{"formula": "Sc3InGaN5", "sg": "Imm2", "case": "(010) surface, 6.8 Å film", "xc": "HSE06", "EA [eV]": 2.52}
{"formula": "Co1 Ir4", "sg": "I4/m", "case": "(110) surface, t_film = 8.4 Å", "xc": "SevenNet-l3i5 (machine-learned potential)", "surface energy [J/m^2]": 3.10}
{"formula": "Hf2Ir", "sg": "Fd-3m", "case": "Ti substituting for Hf (6-fold site), 1 in 16", "xc": "HSE06", "remark": "doubtful: it includes the strain energy of another functional's geometry", "substitution energy [eV]": -0.19}
{"formula": "F6 Ga1 Pd1", "sg": "P-1", "case": "(010) surface, t_film = 7.5 Å", "xc": "r2SCAN", "surface energy [J/m^2]": 0.55}
{"formula": "Ag1 Cu2 P1 Se4", "sg": "I-42m", "xc": "HSE06", "computed VBM–CBM gap [eV]": 1.29}
{"formula": "ordered Pb2CdS1.5Se1.5", "sg": "C2/m", "case": "(010) surface, t_film = 6.2 Å", "xc": "PET-OMat-S (machine-learned potential)", "surface energy [J/m^2]": 0.44}
{"formula": "Sc6IrO12", "sg": "R-3", "case": "neutral O vacancy (3-fold site), 38-atom cell", "xc": "PBEsol", "M_tot per cell [μ_B]": 4, "largest local magnetic moment (spin contribution) [μ_B]": 0.934}
{"formula": "As4 Ca3 Cu2 Mn2", "sg": "P-3m1", "case": "neutral Vac_Ca defect (12-fold site), 33-atom supercell, elemental reference states", "xc": "PBEsol", "defect formation energy [eV]": 3.47}
{"formula": "ordered SnS0.25Se1.75", "case": "Bi_Se defect (site 7 of 7) in a sheet, 1/21 substitution", "xc": "SCAN+rVV10", "remark": "doubtful: it includes the strain energy of another functional's geometry", "substitution energy [eV]": 1.85}
{"formula": "Mn4 Mo1 Ti1", "sg": "F-43m", "case": "Fe_Mn defect, 1/16 substitution", "xc": "LDA", "electronic density of states near the Fermi level (within about 0.4 eV) [states/eV per atom]": 1.456}
{"formula": "Ag2 La1 Zn1", "sg": "R-3m", "case": "(11-20) surface, t_film = 4.6 Å", "xc": "HSE06", "electronic density of states near the Fermi level (within about 0.2 eV) [states/eV per atom]": 0.769}
{"formula": "MgSc3S", "sg": "Pm-3m", "xc": "HSE06", "isotropic Poisson ratio (VRH)": 0.212}